A neutral S-site vacancy (V_S) in Ga4Se3S in P3m1 (32 atoms/cell) was studied in HSE06@PBE (remark: doubtful), where its calculated widest gap near the Fermi level equals 0.705 eV.
A Ge atom occupying a P lattice site (Ge_P) in Zn2PI in R3m (1 of 7 replaced) was studied in HSE06, where its calculated widest gap near the Fermi level equals 1.388 eV and its calculated gap between filled and empty levels equals 0.000 eV.
Within PBE, a Cl atom occupying a S lattice site (Cl_S) (site 2 of 3) in Hf4S7Se in P3m1 (1 of 21 replaced) is found to have a calculated widest gap near the Fermi level of 0.870 eV and a calculated gap between filled and empty levels of 0.000 eV.
Within PBE, neutral Si on the Ge site (Si_Ge) in SiGe in C2/m (biaxially strained by -1% in the (11-20) plane ({110} in cubic notation), cell of 36 atoms) is found to have a calculated widest gap near the Fermi level of 0.369 eV and a calculated gap between filled and empty levels of 0.369 eV. Experiment gives Si0.5Ge0.5 (alloy, amorphous) an optical gap of 1.45 eV (film, hydrogenated a-Si,Ge:H, about 50 at.% Ge, glow discharge, Tauc plot).
A Nb atom occupying a Mo lattice site (Nb_Mo) (next to 6 Se) in Mo2SSe3 in P3m1 (x_Nb = 12.5%) was studied in HSE06, where its calculated widest gap near the Fermi level equals 0.644 eV and its calculated gap between filled and empty levels equals 0.000 eV.
A Ge atom occupying an In lattice site (Ge_In) in InTaO4 in Cmmm (+2% biaxial strain in the (100) plane ({110} in the parent tetragonal cell), 1/4 doping) was studied in PBE, where its calculated widest gap near the Fermi level equals 1.576 eV and its calculated gap between filled and empty levels equals 0.000 eV.
Within r²SCAN, a N atom occupying a C lattice site (N_C) (site 2 of 8) in GeSi7C8 in R3m (x_N = 12.5%) is found to have a calculated widest gap near the Fermi level of 1.101 eV and a calculated gap between filled and empty levels of 0.000 eV.
Within PBEsol, a neutral O vacancy (site 6 of 6) in LuAgV4O12 in P-1 (36-atom cell) is found to have a calculated widest gap near the Fermi level of 0.847 eV and a calculated gap between filled and empty levels of 0.218 eV.